DFT results

Task: estimate the LAK on r²SCAN geometries result for an O atom (bonded to 3 Ga at 1.89 to 1.91 Å) in amorphous gallium zinc oxide with an atomic Ga:Zn ratio of 5:1 (pristine structure from quench run 4) (remark: such values missed their lab check; a learned potential made the glass).
Answer: quadrupole coupling C_Q of ¹⁷O 5.73 MHz

Task: estimate the transition-state theory on r²SCAN+rVV10 result for the reaction Zr-O + H2 → Zr-H + H-O of one molecule with one Zr-O bond in amorphous Zr2Al2O7 (at one 2.21 Å bond picked as typical, with the attacked Zr bonded to 7 O, and the leaving O to 2 Al and 1 Zr at angles of 97° and 139° to the bond) (remark: not checked against measurements; a learned potential made the glass; the search is unsure in glasses with a metal; rough, as the saddle's unstable mode wasn't resolved; the attacked bond doesn't fully break; a higher saddle may lie on the way; no tunnelling or back reaction).
Answer: log10 of the rate per bond in s⁻¹ (in equilibrium with the gas at 1 bar, 400 °C) -13.2 and log10 of the rate per bond in s⁻¹ (in equilibrium with the gas at 1 bar, 900 °C) -5.1

Task: estimate the optB86b-vdW on r²SCAN geometries result for Nb diffusion via vacancies in RuSi (space group Pm-3m) (substitutional on the Si site, paired with V_Si) (remark: the same calculation in r2SCAN missed its lab check; may not be converged with the cell's size).
Answer: activation energy of diffusion at a fixed vacancy concentration 3.50 eV

Task: estimate the LC-ωPBE-D3(BJ)/SMD//B3LYP-D4 result for B-O bond cleavage in the borosilicate glass cluster model B(OH)F-OSi(OH)3 by two HF molecules in aqueous solution (1 M pre-complexed etchant, +3 explicit H2O, associative route) (remark: this method missed its lab check).
Answer: Gibbs energy of the reactant complex relative to the separated reactants (25 °C) 21.4 kJ/mol, Gibbs energy of the first transition state relative to the separated reactants (B-F forms and H transfer, 25 °C) 45.2 kJ/mol, Gibbs energy of the intermediate relative to the separated reactants (adduct, 25 °C) -10.0 kJ/mol and Gibbs energy of the product complex relative to the separated reactants (25 °C) -27.0 kJ/mol